First-principles data

Within HSE06 on r²SCAN geometries, a Ga atom (bonded to 4 O at 1.81 to 1.89 Å) in amorphous Ga2O3 (defect-free, quenched sample 7) (remark: such values missed their lab check; a learned potential made the glass) is found to have a quadrupole coupling C_Q of ⁷¹Ga of 21.3 MHz.
A Ga atom (bonded to 4 O; 2.63 Å from the defect) at interstitial H (charge -1; as a hydroxyl; nearest metals Ga at 2.5 Å, Ga at 2.6 Å, Ga at 2.6 Å, In at 2.8 Å and In at 2.8 Å) in amorphous oxide with a metal composition of In:Ga:Zn = 3:2:1 was studied in HSE06 on r²SCAN geometries (remark: such values missed their lab check; a learned potential made the glass; it may ionize in a larger cell; metals trap two of the electrons, and in HSE06 such forms are almost never as stable as charge +1; includes a lasting rearrangement of the glass), where its quadrupole coupling C_Q of ⁷¹Ga equals -19.0 MHz.
Within HSE06 on r²SCAN geometries, a Ga atom (bonded to 4 O at 1.82 to 1.86 Å) in a-InGaO (In:Ga = 1:2) (melt-quench model no. 5, without defects) (remark: such values missed their lab check; a learned potential made the glass) is found to have a quadrupole coupling C_Q of ⁷¹Ga of -15.6 MHz.
Within HSE06 on r²SCAN geometries, a Ga atom (bonded to 5 O; 3.71 Å from the defect) at an O vacancy (charge +2; the missing O was bonded to 2 Ga and 1 Zn; nearest metals Zn at 2.1 Å, Ga at 2.1 Å, Ga at 2.5 Å, Ga at 3.1 Å and Ga at 3.7 Å) in a-GaZnO (Ga:Zn = 1:1) (remark: such values missed their lab check; a learned potential made the glass; includes a lasting rearrangement of the glass) is found to have a quadrupole coupling C_Q of ⁷¹Ga of -8.0 MHz.
A Ga atom (bonded to 5 O; 2.92 Å from the defect) at an O vacancy with one H 2.3 Å away (charge -1; as H on metal; the missing O was bonded to 1 In, 2 Ga and 1 Zn; the metals nearest to the vacant site are Ga at 1.6 Å, In at 1.7 Å, Ga at 2.5 Å, Zn at 2.6 Å and In at 3.7 Å) in amorphous oxide with a metal composition of In:Ga:Zn = 1:2:1 was studied in LAK on r²SCAN geometries (remark: such values missed their lab check; a learned potential made the glass; metals trap two of the electrons, and in HSE06 such forms are almost never as stable as charge +1), where its quadrupole coupling C_Q of ⁷¹Ga equals 11.2 MHz.
Within r2SCAN meta-GGA, a Ga atom (bonded to 4 O; 2.34 Å from the defect) at interstitial H (charge +1; as a hydroxyl; nearest metals Ga at 2.3 Å, Ga at 2.4 Å, Ga at 2.6 Å, Zn at 2.6 Å and Ga at 3.1 Å) in a-GaZnO (Ga:Zn = 5:1) (remark: such values missed their lab check; a learned potential made the glass) is found to have a quadrupole coupling C_Q of ⁷¹Ga of 18.7 MHz and a field-gradient asymmetry η of 0.87.
A Ga atom (bonded to 4 O; 3.68 Å from the defect) at interstitial H (charge +1; as a hydroxyl; nearest metals Zn at 2.4 Å, Zn at 2.6 Å, Zn at 3.1 Å, Ga at 3.1 Å and Zn at 3.1 Å) in a-GaZnO (Ga:Zn = 1:5) was studied in r2SCAN meta-GGA (remark: such values missed their lab check; a learned potential made the glass), where its quadrupole coupling C_Q of ⁷¹Ga equals -12.7 MHz and its field-gradient asymmetry η equals 0.77.
Within LAK on r²SCAN geometries, a Ga atom (with a share of the trapped electrons; neighbours O at 1.88, 1.89 and 2.01 Å; nearest metal Zn at 2.39 Å; 3.34 Å from the defect) at interstitial H (charge -1; as a hydroxyl; nearest metals Ga at 2.5 Å, Zn at 2.6 Å, Ga at 2.7 Å, Zn at 2.7 Å and Zn at 2.9 Å) in amorphous Ga-Zn oxide (Ga:Zn = 2:1) (remark: such values missed their lab check; a learned potential made the glass; metals trap two of the electrons; includes a lasting rearrangement of the glass) is found to have a quadrupole coupling C_Q of ⁷¹Ga of -31.8 MHz and a field-gradient asymmetry η of 0.50.
Within LAK on r²SCAN geometries, a Ga atom (bonded to 4 O; 2.33 Å from the defect) at an O vacancy holding two H (charge +2; as one H on metal and a hydroxyl; the missing O was bonded to 1 In and 2 Ga; nearest metals Ga at 1.9 Å, In at 1.9 Å, Ga at 3.1 Å, Ga at 3.2 Å and Ga at 3.6 Å) in amorphous oxide with a metal composition of In:Ga:Zn = 2:3:1 (remark: such values missed their lab check; a learned potential made the glass; includes a lasting rearrangement of the glass) is found to have a quadrupole coupling C_Q of ⁷¹Ga of 18.1 MHz.
Within LAK on r²SCAN geometries, a Ga atom (bonded to 4 O; 3.87 Å from the defect) at interstitial H (charge +1; as a hydroxyl; nearest metals Ga at 2.3 Å, Ga at 2.5 Å, In at 2.5 Å, Ga at 2.6 Å and Ga at 3.0 Å) in a-InGaO (In:Ga = 1:5) (remark: such values missed their lab check; a learned potential made the glass) is found to have a quadrupole coupling C_Q of ⁷¹Ga of 24.9 MHz.
Within r2SCAN meta-GGA, a Ga atom (bonded to 4 O; 2.81 Å from the defect) at an O vacancy with one H 2.5 Å away (charge -1; as H on metal; the missing O was bonded to 1 Ga and 2 Zn; the metals nearest to the vacant site are Zn at 1.3 Å, Ga at 1.7 Å, Ga at 2.8 Å, Zn at 2.9 Å and Zn at 3.4 Å) in amorphous oxide with a metal composition of In:Ga:Zn = 1:3:6 (remark: such values missed their lab check; a learned potential made the glass; metals trap two of the electrons, and in HSE06 such forms are almost never as stable as charge +1) is found to have a quadrupole coupling C_Q of ⁷¹Ga of 11.1 MHz and a field-gradient asymmetry η of 0.37.
Within LAK on r²SCAN geometries, a Ga atom (bonded to 4 O; 3.98 Å from the defect) at an O vacancy holding one H (charge +1; as H on metal; the missing O was bonded to 1 Ga and 3 Zn; nearest metals Ga at 1.9 Å, Zn at 2.0 Å, Zn at 2.5 Å, Zn at 2.6 Å and Zn at 3.5 Å) in a-GaZnO (Ga:Zn = 1:2) (remark: such values missed their lab check; a learned potential made the glass) is found to have a quadrupole coupling C_Q of ⁷¹Ga of 12.2 MHz.
Within r2SCAN meta-GGA, a Ga atom (bonded to 4 O; 3.95 Å from the defect) at an O vacancy (charge +2; the missing O was bonded to 1 Ga and 2 Zn; nearest metals Ga at 2.2 Å, Zn at 2.4 Å, Zn at 2.6 Å, Ga at 3.2 Å and Ga at 3.5 Å) in amorphous oxide with a metal composition of In:Ga:Zn = 1:4:1 (remark: such values missed their lab check; a learned potential made the glass; includes a lasting rearrangement of the glass) is found to have a quadrupole coupling C_Q of ⁷¹Ga of 19.0 MHz and a field-gradient asymmetry η of 0.26.
A Ga atom (bonded to 4 O; 3.90 Å from the defect) at interstitial H (charge +1; as a hydroxyl; nearest metals Ga at 2.5 Å, Ga at 2.5 Å, Ga at 3.3 Å, Zn at 3.4 Å and Ga at 3.5 Å) in amorphous In-Ga-Zn oxide (In:Ga:Zn = 1:3:2) was studied in HSE06 on r²SCAN geometries (remark: such values missed their lab check; a learned potential made the glass; the sign means little, as η is near 1), where its quadrupole coupling C_Q of ⁷¹Ga equals 21.0 MHz.